First-principles data

formula & space group & case & theory & result \\
\hline
Rh$_{6}$Al$_{2}$B & #225 & tin dopant on an aluminum site, 1/8 substitution & r2SCAN & lattice parameter a 7.832 Å; ⟨d⟩ from the doped site to its 12 NNs 2.811 Å; relative change in mean atomic volume 1.027 % \\
K$_{2}$NaI$_{3}$ & #71 & - & HSE06 & lattice parameter a 4.862 Å; lattice constant b 6.992 Å; length of lattice vector c 14.73 Å; theoretical density 3.195 g/cm³; average nearest-neighbor distance 3.396 Å; minimum interatomic distance 3.307 Å \\